r2SCAN gives Zr$_5$Ge$_3$ [I4/mcm] an absorptive part ε$_2$ of the interband dielectric function averaged from 800 to 2500 nm of 32.
r2SCAN predicts that LaPtAl$_2$Si [I4mm] has an absorptive part ε$_2$ of the interband dielectric function averaged from 800 to 2500 nm of 30.
r2SCAN predicts that Ti3CuAl3Ge2 [P-62m] has an absorptive part ε$_2$ of the interband dielectric function averaged from 800 to 2500 nm of 39.
r2SCAN predicts that TiMo2GaC2 [P63/mmc] has an absorptive part ε$_2$ of the interband dielectric function averaged from 800 to 2500 nm of 29.
r2SCAN gives Sc2InAl2 [P4/mbm] an absorptive part ε$_2$ of the interband dielectric function averaged from 800 to 2500 nm of 39.
r2SCAN gives WIr2Pt4 [C2/m] an absorptive part ε$_2$ of the interband dielectric function averaged from 800 to 2500 nm of 80.
r2SCAN predicts that PdPt$_4$Au$_4$ [I4/mmm] has an absorptive part ε$_2$ of the interband dielectric function averaged from 800 to 2500 nm of 43.
r2SCAN predicts that Y6C2Te3Se [C2/m] has an absorptive part ε$_2$ of the interband dielectric function averaged from 800 to 2500 nm of 6.2.